compound, space group, theory, cell volume per atom [Å^3/atom]
WNbCN, P3m1, MACE-MPA-0 (machine-learned potential), 10.6